compound & space group & functional & mean density of states in a window of roughly ±0.2 eV centred on E$_{F}$ [states/eV per atom] & Fermi velocity averaged over the Fermi surface [10⁵ m/s] \\
\hline
full-Heusler ScPd$_{2}$Sn & - & revTPSS & 0.466 & 5.055 \\
tetragonal Pt$_{2}$CuIn & P4/mmm & LDA (VWN) & 0.268 & 6.139 \\